Cd1 S5 Se1 Zn5 [#156] by Stillinger-Weber (force field) => G_VRH 31.71 GPa, VRH Young's modulus 84.15 GPa, C11 124.6 GPa, C12 57.73 GPa, C13 57.57 GPa, C33 134.6 GPa
Al1 Ga3 Sb4 [#38], +2.4% uniaxial strain along [001] by SOGGA => calculated energy band gap 0.15 eV
Ge1 Mg2 N4 Sn1 [#31] by PBEsol (remark: without LO-TO splitting) => highest optical phonon frequency at Γ 710 cm⁻¹
Ag1 Ga1 Pd1 [#187] by PBEsol => C13 89.86 GPa, C33 166.1 GPa, C44 39.54 GPa, ħω_p (directional average) 7.418 eV, ωp (basal plane) 8.097 eV, c-axis Drude plasma frequency 5.825 eV